Q: What does transition-state theory on optB88-vdW//r2SCAN+rVV10 give for the reaction OH* + PhCOOH → C7H5O2* + H2O (PhCOOH = benzoic acid) on amorphous SiO2 with 4.1 OH per nm² (1.45 nm² cell, gas at 10 Pa) (remark: r2SCAN+rVV10 missed its lab check on sticking probabilities; an unconfirmed saddle; one patch of a glass that a learned potential made; the slab has a lower form; with estimated vibrations)?
A: The kB T² d ln k/dT for the reaction from the adsorbed state at 250 °C is 1.26 eV, the log k (base 10, k in s⁻¹) for the surface reaction from the adsorbed state at 250 °C is 2.3, the base-10 logarithm of the reverse rate coefficient in s⁻¹ at 250 °C is 6.3 and the log10 of the reactive sticking coefficient at 250 °C is -2.2.